Computed values

Formula  Space group  Case  Method  Remark  Result  expt.
SrVBO4  Ccc2  -  PBE+U  -  lattice parameter along the a axis 8.841 Å; length of lattice vector b 16.24 Å; c 6.175 Å  -
rock-salt SnSb  Fm$\bar{3}$m  -  PBE  -  average DOS within approximately ±0.2 eV of the Fermi level 0.481 states/eV per atom; mean Fermi speed 12.75 10⁵ m/s  -
Pt8In2Te  P4/mmm  -  MACE-MPA-0 (machine-learned potential)  -  VRH shear modulus G 42.80 GPa; Young's modulus (Voigt–Reuss–Hill average) 118.2 GPa; elastic constant C$_{11}$ 208.9 GPa; elastic constant C$_{12}$ 146.4 GPa; elastic constant C$_{13}$ 145.0 GPa; elastic constant C$_{33}$ 201.5 GPa  -
K$_3$SbTe$_4$  R3c  -  PET-OMAD-S+D3(BJ) (machine-learned potential)  doubtful  volume 32.6 Å³/atom  -
ordered Cd$_{0.5}$Hg$_{0.5}$ClBr  P2$_1$/m  [010] axis strained uniaxially by -0.8%  PBE+D3(BJ)  -  volume 27.7 Å³/atom  -
beta-SnTe  -  -  PBEsol  -  v$_L$ (polycrystal) 3.669 km s⁻¹; isotropic aggregate V$_S$ 2.166 km s⁻¹; Debye temperature Θ$_D$ from the average sound velocity 227.2 K  longitudinal speed of sound = 3250 m/s (ultrasonic pulse echo), transverse speed of sound = 1750 m/s (ultrasonic pulse echo), Debye temperature = 130 K (calorimetric, specific heat)
PbGePBr  Pmn2$_1$  under biaxial strain of -2% in the (010) plane  rev-vdW-DF2  -  distance from phosphorus to the furthest atom in its first coordination sphere 2.423 Å; ε$_⊥$ (normal to the (010) plane) 1.744 %  -
MoSeO$_6$  Pmn2$_1$  using the MoTeO$_6$ cell parameters  PBE  -  calculated energy band gap 0.00 eV  -